DFT results

Calculations on orthorhombic InGa2P3 (indium gallium phosphide) in C2221 with DFT-PBEsol yield a volume of 21.7 Å³ per atom.

Calculations on trigonal InGaN2 (indium gallium nitride) in P3m1 (biaxially strained by -1% in the (0001) plane) with DFT-PBE yield a volume of 13.7 Å³ per atom.

With rev-vdW-DF2, we obtain for hexagonal WReTe4 (tungsten rhenium telluride) in P-6m2 (pressurized to 6 GPa) a volume of 22.7 Å³ per atom.

With DFT (r2SCAN), we obtain for tetragonal Mg-Al compound MgAl in P4/mmm a volume of 18.8 Å³ per atom.